{"compound": "bare (110) face of tungsten", "system": "tetrakis(dimethylamido)molybdenum adsorbed on a full inhibitor layer of bis(dimethylamino)dimethylsilane (bound by SiMe2(NMe2)2 → SiC4H12N* + C2H6N*; 1.3 per nm²), supercell area of 1.48 nm²", "method": "optB88-vdW//r2SCAN+rVV10", "remark": "not checked against measurements", "E_ads of the molecule (negative = bound) [eV]": -0.84}
{"compound": "rutile SnO2", "space_group": "P42/mnm", "system": "interstitial Li, in the lowest form on its migration path", "method": "r2SCAN", "remark": "not checked against measurements", "V_rel (q = +1, EF = VBM) [Å^3]": 4.2, "relaxation volume ΔV_rel of the +1 charge state, Fermi energy at the conduction band edge [Å^3]": 12.8}
{"compound": "adsorbate-free Si(001)-(2×1) with one Ge atom immediately below the reaction site", "system": "reaction PH3(g) → PH2* + H* (dissociative adsorption) at the two atoms of one dimer (bare Si and bare Si), surface supercell of 2.36 nm²", "method": "HSE06-D3(BJ)//r2SCAN+rVV10", "remark": "not checked against measurements", "ΔE_ads before reaction (negative if bound) [eV]": -1.44, "reaction energy ΔE, separated reactants → product [eV]": -2.44}
{"compound": "Si(111), with one H on each top Si atom, then modified (H replaced by Cl: 0.9 per nm²)", "system": "recoil ejection of SiCl from the surface, kick along the outward normal to the group SiCl as a whole, which has 3 Si-Si bonds to the surface and whose Si lies 2.09 Å below the highest atom, 1.15 nm² cell at 0 K, one trajectory after a recoil of 9.622 eV", "method": "r2SCAN molecular dynamics", "potential energy change at 126.26 fs [eV]": 7.12}
{"compound": "cubic diamond (C)", "system": "nickel substitutional (Ni_C), charge state -1, 3 unpaired electrons, free-carrier scattering neglected, defect concentration 1 × 10²⁰ cm⁻³", "method": "HSE06 (partly with r2SCAN force constants) + T-matrix and Boltzmann transport", "remark": "the same calculation in r2SCAN missed its lab check on dopants that give free carriers; leaves out scattering by the defect's spin or reorientation; from a small supercell, whose images affect the defect strongly", "phonon thermal conductivity at 300 K with mean free paths limited to 20 nm by boundary scattering [W/m-K]": 64.4, "phonon thermal conductivity at 300 K with mean free paths limited to 100 nm by boundary scattering [W/m-K]": 176, "phonon thermal conductivity at 300 K with mean free paths limited to 1000 nm by boundary scattering [W/m-K]": 344}
{"compound": "amorphous SiO2 with 4.1 OH per nm²", "system": "methoxo(methyl)bis(methylcyclopentadienyl)hafnium adsorbed on a full inhibitor layer of butylphosphonic acid (bound by BuPO3H2 + OH* → PC4H10O3* + H2O; 3.4 per nm²), less one molecule per cell,, 1.45 nm² cell", "method": "r2SCAN+rVV10", "remark": "a better pose may have been missed; one patch of a glass that a learned potential made; the slab has a lower form", "shortest H–P distance between the molecule and an inhibitor (H in the molecule, P in the inhibitor) [Å]": 2.95, "precursor Hf height above the top non-hydrogen atom of the undisturbed layer [Å]": -0.2, "Bader net charge of the adsorbate [e]": 0.01}
{"compound": "amorphous HfO2 with 6.7×10¹⁴ OH/cm²", "system": "reaction O-H* + MoO2Cl2 → O-MoO2Cl* + HCl at a full inhibitor layer of aniline (bound by aniline + OH* → C6H6N* + H2O; 4.2 per nm²), supercell area of 1.19 nm²", "method": "HSE06-D3(BJ)//r2SCAN+rVV10", "remark": "not checked against measurements; one patch of a glass that a learned potential made", "overall energy change of reaction from isolated reactants to isolated products [eV]": 0.14}
{"compound": "gas-phase abstraction Ru(cymene)(tmm) + CH3 → Ru(cyclo[C(C(CH3)2)CHCHC(CH3)CHCH])(tmm) + CH4", "system": "cymene: p-cymene, tmm: trimethylenemethane", "method": "ωB97M-V//ωB97X-D3(BJ)", "remark": "this method missed its lab check on transition metals' reaction enthalpies", "298 K reaction enthalpy [kJ/mol]": -69.6, "reaction free energy ΔG at 100 °C and 1 bar [kJ/mol]": -68.1, "reaction free energy ΔG at 200 °C and 1 bar [kJ/mol]": -67.4, "reaction free energy ΔG at 300 °C and 1 bar [kJ/mol]": -66.5, "reaction free energy ΔG at 400 °C and 1 bar [kJ/mol]": -65.6}
{"compound": "OH-covered amorphous InGaZnO4 (6.9 nm⁻²)", "system": "etch step *In + *OH + HF(g) → *In-F + H2O(g) (HF turning OH into H2O, with its F going to In), cell area 1.16 nm²", "method": "r2SCAN+rVV10", "remark": "not checked against measurements; one patch of a glass that a learned potential made; the surface is metastable, as it has a lower form", "adsorption energy of the reactant in the initial state, negative when bound [eV]": -0.97, "ΔEr from isolated reactants to desorbed products [eV]": -0.44, "energy of the adsorbed product state with respect to the separated reactants [eV]": -1.13, "desorption energy of the product molecule [eV]": 0.68}
{"compound": "gas-phase dissociative ionization e⁻ + Et2O → CH3CH2OCH2⁺ + CH3 + 2 e⁻", "system": "parent molecule: diethyl ether", "method": "PBE0-D3(BJ)//ωB97X-D3(BJ)", "Eth (thermochemical, 0 K) [eV]": 10.46}
{"compound": "amorphous Al2O3 with 7.2×10¹⁴ OH/cm²", "system": "MoO2Cl2 adsorbed on a full inhibitor layer of butylphosphonic acid (bound by BuPO3H2 + OH* → PC4H10O3* + H2O; 5.4 per nm²), less one molecule per cell,, lateral cell area 1.11 nm², under 10 Pa of gas", "method": "transition-state theory on r2SCAN+rVV10", "remark": "not checked against measurements; one patch of a glass that a learned potential made; the reference layer relaxed to a lower form; the slab has a lower form; with estimated vibrations", "log10 of the equilibrium site occupancy (fraction of sites) by the intact molecule at 400 °C, neglecting reactions": -5.9}
{"compound": "B–Ga pair (neutral atoms, isolated)", "system": "energies in the center-of-mass system, classical scattering by the repulsive branch of the lowest state identified", "method": "scalar-relativistic ωB97M-V", "remark": "not checked against measurements", "MTCS at 100 eV [Å²]": 2.02, "MTCS at 300 eV [Å²]": 1.08, "MTCS at 1000 eV [Å²]": 0.486, "MTCS at 3000 eV [Å²]": 0.194}